{"formula": "Mg2Zr3O8", "sg": "C2/m", "xc": "SevenNet-0 (machine-learned potential)", "lowest Γ-point phonon frequency excluding acoustic modes (imaginary reported as negative) [cm^-1]": 93.53}
{"formula": "orthorhombic CoLuC2", "sg": "Amm2, #38", "xc": "r²SCAN", "lowest Γ-point phonon frequency excluding acoustic modes (imaginary reported as negative) [cm^-1]": 171.9}
{"formula": "tetragonal Al2ZnCuY", "sg": "I4mm, #107", "xc": "GGA-PBEsol", "lowest Γ-point phonon frequency excluding acoustic modes (imaginary reported as negative) [cm^-1]": 119.5}
{"formula": "half-Heusler SnPtMg", "xc": "HSE", "lowest Γ-point phonon frequency excluding acoustic modes (imaginary reported as negative) [cm^-1]": 142.4}